With r2SCAN+rVV10//rev-vdW-DF2, we obtain for the reaction Ta(N(CH3)2)3(NH)* → Ta(N(CH3)2)3N* + H* on N-terminated ε-TaN(10-11) (remark: the same calculation in rev-vdW-DF2 missed its lab check) an activation energy from the adsorbed reactant of 1.28 eV.
With optB88-vdW//rev-vdW-DF2, we obtain for the reaction Mo(CH3C(CH2)(CH3)N)((CH3)3CN)* → Mo((CH3)3CN)* + CH3C(CH2)(CH3)N* on Si-terminated Mo3Si(110) (remark: the same calculation in rev-vdW-DF2 missed its lab check) an activation energy from the adsorbed reactant of 0.92 eV.
Calculations on the surface reaction SiN(C(CH3)(NCH3))(CH3)(ads) → Me-amd(ads) + Si(ads) on Ru(0001) (Me-amd: N,N'-dimethylacetamidinate) with r2SCAN+rVV10//rev-vdW-DF2 (remark: the same calculation in rev-vdW-DF2 missed its lab check) yield an activation energy from the adsorbed reactant of 0.42 eV.
With r2SCAN+rVV10//rev-vdW-DF2, we obtain for the dissociation of adsorbed SiBrCl2 into adsorbed SiCl2 and Br on Si/Ti-terminated C54 TiSi2(131) (a < b < c setting) (remark: the same calculation in rev-vdW-DF2 missed its lab check) an activation energy from the adsorbed reactant of 0.05 eV.
Calculations on the reaction Al(CH2CHCH2)(N(CH3)2)2* → Al(N(CH3)2)2* + CH2CHCH2* on Al/Co-terminated CoAl(110) with rev-vdW-DF2 (remark: this method missed its lab check; the program warned about an electronic state) yield an activation energy from the adsorbed reactant of 0.50 eV.
Calculations on the reaction Rh(acac)(CO)2* → Rh(CO)2* + acac* on Al/Rh-terminated RhAl(110) (acac: acetylacetonate) with optB88-vdW//rev-vdW-DF2 (remark: the same calculation in rev-vdW-DF2 missed its lab check; the barrier may be too low, as DFT didn't follow the whole path) yield an activation energy from the adsorbed reactant of 0.24 eV and a transition-state energy relative to the gas-phase reactant of -2.45 eV.
Calculations on the bond-breaking step MoBr4* → MoBr3* + Br* on nitrogen-precovered molybdenum (110), 8.0 N nm⁻² (lateral cell area: 1.12 nm²) with r2SCAN+rVV10//rev-vdW-DF2 (remark: the same calculation in rev-vdW-DF2 missed its lab check on clean surfaces' barriers; the layer rearranges into a higher form than its reference, and a lower one may exist; an adsorbed state may be short-lived; it may split as it lands; the saddle has no imaginary mode on a rigid slab) yield an activation energy from the adsorbed reactant of 0.53 eV.
Calculations on MoOI* dissociation to MoI* + O* over the hexagonal MoSi2(10-11) surface with Si termination with r2SCAN+rVV10//rev-vdW-DF2 (remark: the same calculation in rev-vdW-DF2 missed its lab check) yield an activation energy from the adsorbed reactant of 0.39 eV.